Formula	Symmetry	Case	Functional	Result
Ag2TeS3	Cc	neutral S vacancy, site 4a at 0.26 0.46 0.68, S-rich	r2SCAN meta-GGA	formation energy before geometry optimization 1.37 eV; net moment change 0.0 μ_B
LiAsO3	C2/c	(110) surface, ending in O over Li	r2SCAN meta-GGA	γ_surf 0.48 J m⁻²